Computed values

When oxygen vacancy (V_O) close to the interface between amorphous HfO₂ and amorphous SiO₂ (model 2) (1.0 Å into the amorphous HfO2 from interface 1, total charge 0, reaction: the O vacancy + H2 → 2 H on its cations) is calculated with r2SCAN (remark: one path at one site in one model; the H2 is bound to the site; not checked against measurements), the transition-state energy relative to the isolated neutral site and gas-phase H₂ is 0.53 eV and the EFS − E(site⁰) − E(H₂, gas) is -0.78 eV.
We ran HSE06 on an O vacancy near the interface of amorphous Hf0.5Zr0.5O2 on amorphous SiO2 (1.2 Å into the amorphous Hf0.5Zr0.5O2 from interface 1, total charge 0, reaction: the O vacancy + H2 → 2 H on its cations) (remark: one path at one site in one model; may include a change elsewhere in the stack; not checked against measurements) and found that its transition-state energy relative to the isolated neutral site and gas-phase H₂ is 0.74 eV and its EFS − E(site⁰) − E(H₂, gas) is -1.23 eV.